First-principles data

## Nb₂Si₃C₅ (I4̄m2)
rMS-RPBEl results
remark: doubtful: it includes the strain energy of another functional's geometry
ΔH_f: 0.02 eV per atom

## Zr₃PO (R3̄), R-3 order with 62% unlike pairs
PBEsol results
ΔH_f: -1.55 eV per atom